First-principles data

Within ωB97X-D3(BJ), gaseous SnO2⁺ (doublet, cation of: tin dioxide) is found to have a q$_{Hirshfeld}$(Sn) of 1.28 e, a min. signed Hirshfeld charge on one O atom of -0.25 e, a Hirshfeld charge of the most positive oxygen atom of -0.04 e, a Hirshfeld spin population on the Sn atom of 0.03, a lowest integrated spin density on a single O atom (Hirshfeld partitioning) of 0.00 and a highest O Hirshfeld spin population of 0.97. Within ωB97X-D3(BJ), gaseous SnFCl2⁻ (singlet, anion of: dichlorofluorotin) is found to have a q$_{Hirshfeld}$(Sn) of 0.19 e, a q$_{Hirshfeld}$(F) of -0.39 e and a Hirshfeld (stockholder) charge of each Cl atom of -0.40 e. Within ωB97X-D3(BJ), gaseous SnCl2Br (name: bromodichlorotin) is found to have a q$_{Hirshfeld}$(Sn) of 0.48 e, a Hirshfeld (stockholder) charge of each Cl atom of -0.17 e, a q$_{Hirshfeld}$(Br) of -0.13 e, a Hirshfeld spin population on the Sn atom of 0.56, a Hirshfeld spin population on each Cl atom of 0.13 and a Hirshfeld spin population on the Br atom of 0.17. gaseous SnMeBr (name: bromo(methyl)tin) was studied in ωB97X-D3(BJ), where its q$_{Hirshfeld}$(Sn) equals 0.40 e, its sum of Hirshfeld atomic charges over the CH3 ligand equals -0.16 e and its q$_{Hirshfeld}$(Br) equals -0.24 e. Within ωB97X-D3(BJ), gaseous Sn(NH2) (name: amidotin) is found to have a q$_{Hirshfeld}$(Sn) of 0.17 e, a Hirshfeld group charge q(NH2) of the amido ligand of -0.17 e, a Hirshfeld spin population on the Sn atom of 0.95 and a Hirshfeld spin population ρ$_s$(amido) of 0.05. gaseous Sn(iPr)(NMe2)3⁺ (doublet, cation of: tris(dimethylamido)(isopropyl)tin) was studied in ωB97X-D3(BJ), where its q$_{Hirshfeld}$(Sn) equals 0.65 e, its q$_{Hirshfeld}$(iPr) equals 0.07 e, its minimum Hirshfeld fragment charge q(NMe₂) of one dimethylamido ligand equals -0.07 e, its highest Hirshfeld charge on an NMe2 ligand equals 0.40 e, its Hirshfeld spin population on the Sn atom equals 0.02 and its Hirshfeld spin population on the isopropyl ligand equals 0.00. gaseous Sn(SH)2⁻ (doublet, anion of: bis(sulfanyl)tin) was studied in ωB97X-D3(BJ), where its q$_{Hirshfeld}$(Sn) equals -0.23 e, its Hirshfeld charge per sulfanyl ligand equals -0.39 e, its Hirshfeld spin population on the Sn atom equals 0.86 and its Hirshfeld spin population on each sulfanyl ligand equals 0.07. gaseous SnHEt⁺ (doublet, cation of: ethylhydridotin) was studied in ωB97X-D3(BJ), where its q$_{Hirshfeld}$(Sn) equals 0.83 e, its Hirshfeld atomic charge of the terminal H on the Sn centre equals -0.03 e, its Hirshfeld charge of the ethyl ligand equals 0.20 e, its Hirshfeld spin population on the Sn atom equals 0.61, its Hirshfeld spin density on the terminal H of the central Sn atom equals 0.09 and its Hirshfeld ρ$_{spin}$(C₂H₅) equals 0.30. gaseous Sn(dmamp)2⁺ (doublet, cation of: bis(1-dimethylamino-2-methyl-2-propoxo)tin) was studied in ωB97X-D3(BJ), where its q$_{Hirshfeld}$(Sn) equals 0.56 e, its Hirshfeld charge on each 1-dimethylamino-2-methyl-2-propoxo ligand equals 0.22 e, its Hirshfeld spin population on the Sn atom equals 0.55 and its Hirshfeld spin population on each 1-dimethylamino-2-methyl-2-propoxo ligand equals 0.22. gaseous SnH3(NHMe) (name: trihydrido(methylamido)tin) was studied in ωB97X-D3(BJ), where its q$_{Hirshfeld}$(Sn) equals 0.45 e, its lowest Hirshfeld charge on a terminal H atom bonded to the central Sn equals -0.10 e, its highest Hirshfeld charge on a terminal H atom bonded to the central Sn equals -0.09 e and its Hirshfeld charge on the methylamido ligand equals -0.18 e. Within ωB97X-D3(BJ), gaseous SnH(OMe)3⁺ (doublet, cation of: hydridotrimethoxotin) is found to have a q$_{Hirshfeld}$(Sn) of 0.84 e, a Hirshfeld atomic charge of the terminal H on the Sn centre of 0.01 e, a lowest Hirshfeld group charge among the methoxy ligands of -0.10 e, a highest charge on one methoxido ligand from Hirshfeld population analysis of 0.35 e, a Hirshfeld spin population on the Sn atom of 0.01 and a Hirshfeld spin density on the terminal H of the central Sn atom of 0.00. gaseous SnH2(CF3)⁻ (singlet, anion of: dihydrido(trifluoromethyl)tin) was studied in ωB97X-D3(BJ), where its q$_{Hirshfeld}$(Sn) equals -0.21 e, its Hirshfeld (stockholder) charge of each H atom equals -0.18 e and its sum of Hirshfeld atomic charges over the CF3 group equals -0.44 e.